DFT results

- the aqueous cleavage of the Si-Ge bond of Si(OSiH3)2(GeH3)-GeH3 (a cluster model of SiGe under its native oxide) by F⁻, 3 further explicit waters, etchant at 1 mol/L, associative path: r²SCAN-D4/SMD//B3LYP-D4 (remark: this method missed its lab check; the change with temperature is unreliable; rough, as its top isn't a saddle; ωB97M-V's barriers for Ge and SiGe are far above those from measured etch rates) decadic logarithm of the Eyring–Polanyi rate per bond in s⁻¹ at 80 °C with etchant at 1 mol dm⁻³ 5.2